formula & space group & theory & calculated minimum direct band gap [eV] \\
\hline
AgTlS & Pnma & PBEsol & 0.310 \\
monoclinic HfS$_5$Se$_3$Sn$_3$ & Pm & rVV10 & 0.566 \\
Sr3Ga2O6 & I4/mmm & HSE06 & 3.566 \\
SrSiAs2 & I-42d & LDA & 1.035 \\